Simulation summary

Formula & Symmetry & Functional & Remark & Energy relative to the composition-weighted average of Ba$_2$LaNbO$_6$ and Ca$_2$LaNbO$_6$ in their I4/m forms [meV per atom] \\
\hline
BaCaLaNbO6 & I-4 & PBEsol & doubtful: the cell and its end members may not have kept one structure & -10.88 \\